[r2SCAN] ZnAu5Ca (space group I-4m2, tetragonal): states at the Fermi level per eV per atom of its element (Ca 3d) = 0.33, states at the Fermi level per eV per atom of its element (Au 5d) = 0.079, states at the Fermi level per eV per atom of its element (Zn 3d) = 0.006
[r2SCAN+rVV10] Au2AgTe4 (space group I41/a, tetragonal): electrons per atom (filled shells, Te 5p) = 4.3, band centre from the Fermi level (filled shells, Te 5p) = -3.10 eV
[r2SCAN] PtPdTiMg (space group F-43m, cubic): wavelength (dip in reflectance) = 550 nm, reflectance (dip in reflectance) = 40 %
[r2SCAN] baddeleyite-type niobium oxynitride (space group P21/c, monoclinic): field gradient Vzz (Nb) = -5.01 ×10²¹ V/m², field gradient's asymmetry (Nb) = 0.86, quadrupole coupling size (Nb) = 38.8 MHz, highest NQR line (Nb) = 6.05 MHz, field gradient Vzz (O) = -2.79 ×10²¹ V/m², field gradient's asymmetry (O) = 0.94
[r2SCAN] MgY2F8 (space group C2/m, monoclinic): volume = 12.9 Å³/atom
[r2SCAN] PtCd2O4 (space group Pbam, orthorhombic): nearest neighbours (Pt–O) = 2.02 Å, nearest neighbours (Cd–O) = 2.31 Å
[r2SCAN] IrCsHF6 (space group P1, triclinic): quadrupole coupling size (H) = 0.074 MHz, highest NQR line (H) = 0.057 MHz
[r2SCAN+rVV10] ZrPoS (space group P3m1, trigonal): states at the Fermi level = 0.26 per eV per atom
[r2SCAN] Pt5Nb4Ge5 (space group I-4, tetragonal): field gradient Vzz (Nb) = 1.29 ×10²¹ V/m², field gradient's asymmetry (Nb) = 0.38, quadrupole coupling size (Nb) = 9.95 MHz, highest NQR line (Nb) = 1.64 MHz
[r2SCAN] Zn4ScLa3 (space group P4/mmm, tetragonal): field gradient Vzz (Sc) = 2.12 ×10²¹ V/m², field gradient's asymmetry (Sc) = 0.00, quadrupole coupling size (Sc) = 11.3 MHz, highest NQR line (Sc) = 2.42 MHz
[r2SCAN+rVV10] RhCoCs2S4 (space group Fddd, orthorhombic): mean Bader basin volume (Cs) = 36.5 Å³, mean Bader basin volume (Co) = 11.7 Å³, mean Bader basin volume (Rh) = 17.6 Å³, mean Bader basin volume (S) = 30.4 Å³
[r2SCAN] PuCa3N4 (space group P2/c, monoclinic): electron effective mass = 13.00 m_e
[r2SCAN+U] FeGeF6 (space group P-1, triclinic): bulk over shear modulus = 1.38, longitudinal sound speed = 3.88 km/s, transverse sound speed = 2.36 km/s, mean sound speed = 2.61 km/s, Debye temperature = 337 K, minimum lattice thermal conductivity = 0.90 W/(m K)
[r2SCAN shifted to the HSE06 gap] Sr6PuO8 (space group Fm-3m): onset of direct absorption at 10 per μm = 6.50 eV, direct absorption at 589 nm = 0.00 per μm, efficiency of an ideal solar cell 0.5 μm thick by direct absorption = 0.0 %
[r2SCAN] Sc2Zr2Zn (space group I4/mmm): mean Bader charge (Sc) = 1.23 e, mean Bader charge (Zr) = -0.47 e, mean Bader charge (Zn) = -1.50 e
[r2SCAN] yttrium molybdate (space group P-421m, tetragonal): energy above hull = 8 meV/atom, cohesive energy = 6.21 eV/atom, density = 3.81 g/cm³ [observed: density 4.79 g/cm³ (tetragonal)]
[r2SCAN+rVV10] In2SnBr2Cl2 (space group C2/m): quadrupole coupling size (Cl) = 9.74 MHz, highest NQR line (Cl) = 5.51 MHz
[r2SCAN] ZnRhHf4 (space group P4/mmm, tetragonal): elastic constant (C11) = 217 GPa, elastic constant (C12) = 96.0 GPa, elastic constant (C13) = 106 GPa, elastic constant (C33) = 168 GPa, elastic constant (C44) = 84.6 GPa, elastic constant (C66) = 59.8 GPa
[r2SCAN] AgPdTi4 (space group P4/mmm, tetragonal): absorption of a small sphere in water (400 to 700 nm) = 14 μm²/μm³, absorption of a small sphere in water (700 to 1350 nm) = 3.8 μm²/μm³
[r2SCAN] Zn5Ni2Sc4 (space group P2/m, monoclinic): mean Bader basin volume (Sc) = 11.7 Å³, mean Bader basin volume (Ni) = 17.9 Å³, mean Bader basin volume (Zn) = 20.8 Å³
[r2SCAN] RuCo3S8 (space group R-3, rhombohedral): elastic constant (C15) = -16.1 GPa
[r2SCAN+rVV10] GaInNaI3 (space group P21/m, monoclinic): field gradient Vzz (Na) = -0.182 ×10²¹ V/m², field gradient's asymmetry (Na) = 0.39, quadrupole coupling size (Na) = 0.458 MHz, highest NQR line (Na) = 0.235 MHz, field gradient Vzz (In) = -4.35 ×10²¹ V/m², field gradient's asymmetry (In) = 0.77
[r2SCAN] Cu2GdCeO2Se2 (space group P4mm, tetragonal): electron mass (in the ab plane) = 0.88 m_e
[r2SCAN] Nb2TaSe4 (space group C2/m, monoclinic): resistivity times mean free path along worst axis = 85.9 ×10⁻¹⁶ Ω m²